DFT results

Within r2SCAN+rVV10, a (110)-oriented surface of NiAu4Cu5 in P4/mmm (7.9-Å-thick slab) is found to have a density of states within about 0.2 eV of the Fermi energy of 0.387 states/eV per atom. Within mBEEF, NbPdSi in P-62m is found to have a density of states within about 0.2 eV of the Fermi energy of 0.822 states/eV per atom. Within optPBE-vdW, a (100)-oriented surface of LaIrSn3 in I4mm (11.9-Å-thick slab) is found to have a density of states within about 0.2 eV of the Fermi energy of 0.409 states/eV per atom. Within hybrid DFT (HSE06), a (101) film of Sr2Ag (about 10 Å thick, with La for the outermost Sr) is found to have a density of states within about 0.2 eV of the Fermi energy of 0.854 states/eV per atom. Within DFT (PBEsol), a (010)-oriented surface of NiCu5 in Amm2 (3.8-Å-thick slab) is found to have a density of states within about 0.2 eV of the Fermi energy of 0.496 states/eV per atom, a spin polarization near the Fermi level of -20.88 % and a highest spin moment of any atom of 0.498 μ_B. A (10-10)-oriented surface of TiIr3 in P63/mmc (9.5-Å-thick slab) was studied in r2SCAN+SOC (remark: doubtful), where its density of states within about 0.2 eV of the Fermi energy equals 0.873 states/eV per atom. Within r2SCAN+SOC, Y4ZnAl3 in P4/mmm is found to have a density of states within about 0.2 eV of the Fermi energy of 0.423 states/eV per atom. Y3Au2Ag3 in P-62m was studied in rev-vdW-DF2, where its density of states within about 0.2 eV of the Fermi energy equals 0.620 states/eV per atom. Within EV93, a (010)-oriented surface of WV2IrO8 in Imm2 (9.9-Å-thick slab) is found to have a density of states within about 0.2 eV of the Fermi energy of 0.330 states/eV per atom, a spin polarization near the Fermi level of 99.57 % and a highest spin moment of any atom of 1.288 μ_B. A (100) film of Ca2Pd2Bi (about 8 Å thick (on the ordered crystal's own axes)) was studied in DFT (PBEsol) (remark: doubtful), where its density of states within about 0.2 eV of the Fermi energy equals 0.386 states/eV per atom. Within DFT (PBEsol), the (010) surface of Ti2VSi2Ge in Cmmm (4.3 Å film) is found to have a density of states within about 0.2 eV of the Fermi energy of 0.714 states/eV per atom. A thin film exposing the (100) face of Sc2Ni6Si (thickness ≈ 8 Å, indices referred to the ordered cell) was studied in DFT (PBEsol), where its density of states within about 0.2 eV of the Fermi energy equals 0.675 states/eV per atom.